DFT results

GGA-PBEsol gives a 2D form of Br$_2$CoCrS$_2$ (-2% uniaxial strain along the shortest lattice vector) a conduction band minimum below the vacuum level of 5.5 eV.
GGA-PBEsol predicts that a 2D form of ClOV (ε$_{biax}$ = +4.8% in plane) has a magnetization M of 0.7 Bohr magnetons per atom.
r2SCAN meta-GGA predicts that YLuAl2O6 (P-3m1) (-1% uniaxial strain along [1-100]) has an average electron effective mass of 0.40 m0.
SevenNet-0 (machine-learned potential) gives Mn2Ni9Sb (P4/mmm) an isotropic shear modulus μ (Hill approximation) of 51.14 GPa, a Hill Young's modulus E$_H$ of 139.4 GPa, an elastic modulus C$_{11}$ of 227.7 GPa, an elastic modulus C$_{12}$ of 147.6 GPa, an elastic modulus C$_{13}$ of 144.3 GPa and an elastic modulus C$_{33}$ of 201.8 GPa.